First-principles data

Formula, Space group, Case, Method, Theoretical energy gap [eV]
trigonal HfZr3S8, P-3m1, "isolated sheet, 1-layer", HSE06@PBE, 2.08
monoclinic GeSiN2O, Cm, -, HSEsol, 5.31
BaSeS, Cc, "(010) surface, 9.9 Å film", PBE0@PBE, 2.95
orthorhombic Al5P3As2, Imm2, "(100) facet, 4.0 Å thick", HSE06@PBE, 2.91